Computed values

Compound & Space group & Case & Functional & Remark & Result \\
\hline
Hf$_2$Sb & P4/nmm & - & DFT (PBEsol) & - & magnetization M 0.00 μB/atom \\
Ba$_2$GaGeN & P2$_1$/m & - & r²SCAN+rVV10 & - & B$_0$ 46 GPa \\
Cs$_2$F$_3$HfO$_9$Ta$_3$ & P2$_1$3 & - & DFT (r2SCAN) & - & magnetization M 0.00 μB/atom \\
AuEr$_5$Pd$_2$ & P4/ncc & interstitial hydrogen atom ($\mathrm{H_{i}}$) & DFT (r2SCAN) & 4f moments left out & binding energy of a single interstitial H atom 1.24 eV; volume change on inserting one H atom 0.3 Å3; change in total magnetization of the cell upon insertion of one H atom -0.98 Bohr magnetons \\
Os$_4$YZr & P6$_3$mc & (20-21) surface plane & DFT (r2SCAN) & - & specific surface energy 2.61 J m-2 \\
KMo$_2$Se$_6$Ta & P-62m & - & r²SCAN+rVV10 & - & magnetization M 0.00 μB/atom \\
Ag$_3$AsH$_3$I$_3$Si$_3$ & P-1 & - & DFT (r2SCAN) & - & ρ 4.28 g cm⁻³; crystal binding energy relative to isolated atoms 2.91 eV/atom \\
La2YO3 & P-3m1 & (10-11) surface & r²SCAN+rVV10 & - & vacuum work function 2.67 eV \\
N$_3$V$_{32}$ & P2/m & - & DFT (r2SCAN) & - & B$_0$ 208 GPa \\
As$_4$Cs$_{20}$F$_8$PoS$_{15}$ & Cm & - & HSEsol & - & computed energy gap including spin-orbit interaction 2.11 eV; ρ 3.70 g cm⁻³; E$_{compound}$ − E$_{competing}$ phases 61 meV atom⁻¹ \\
Y4Zr3O12 & P-1 & - & hybrid DFT (HSE06) & - & computed band-gap energy 5.83 eV \\
Au$_5$Cu$_7$ & C2/m & (001) surface plane & DFT (r2SCAN) & - & vacuum work function 4.95 eV \\